Simulation summary

Within DFT (LDA), aluminum(II) oxide (P4_12_12) is found to have an electron effective mass of 1.06 m_0.
Within DFT (PBEsol), rhombohedral potassium niobium oxide (R3m) is found to have an electron effective mass of 0.67 m_0.
Within vdW-DF-cx, In1 Mg1 O6 Sc1 Si1 (R3) (on the lattice of MgAlInSiO6) is found to have an electron effective mass of 0.45 m_0.
tantalum(V) oxide (C2/m) (-0.75% biaxial strain in the (010) plane) was studied in WC, where its electron effective mass equals 0.70 m_0.
Within HSE06+D3, methyl cyanide (Cmc2_1) (at 3 GPa) is found to have an electron effective mass of 0.97 m_0.
Ba1 Hf2 O6 Sr1 (R3m) was studied in DFT (LDA), where its electron effective mass equals 0.46 m_0.
Within GLLB-SC, Cd1 Mg1 Se6 Zn4 (P3m1) (-2.25% uniaxial strain along [1-100]) is found to have an electron effective mass of 0.13 m_0.
Within hybrid DFT (HSE06), Ag3NbSe2Te2 (Fmm2) (on the lattice of K3NbSe2Te2) (remark: doubtful) is found to have an electron effective mass of 1.50 m_0.
C10H8Cl2F2N2Pt (P-1) (at 1 GPa) was studied in rVV10, where its electron effective mass equals 1.93 m_0.
Cl6 K1 Na2 Y1 (R3) was studied in DFT (PBEsol) (remark: doubtful), where its electron effective mass equals 4.88 m_0.
Cl8 Sr1 Y2 (P4/mmm) was studied in mBEEF, where its electron effective mass equals 1.17 m_0.
C10H4N2S2 (P-1) (+1% biaxial strain in the (010) plane, other dimensions held) was studied in rVV10 (remark: doubtful), where its electron effective mass equals 2.17 m_0.
Cd3 Se2 Te3 Zn2 (R3m) (+2.25% shear strain between [1-100] and [0001]) was studied in WC, where its electron effective mass equals 0.06 m_0.
strontium nitride fluoride (Fd-3m) was studied in DFT (PBEsol), where its electron effective mass equals 0.34 m_0.
Within DFT (r2SCAN), C4H7I2NTe2 (Cc) (+3.6% uniaxial strain along [001]) (remark: doubtful) is found to have an electron effective mass of 2.83 m_0.
Within hybrid DFT (HSE06), CdTe (P42/mnm) is found to have an electron effective mass of 0.11 m_0. Experimentally, CdTe (zincblende, F-43m) has an electron mass of 0.11 m_e (300 K).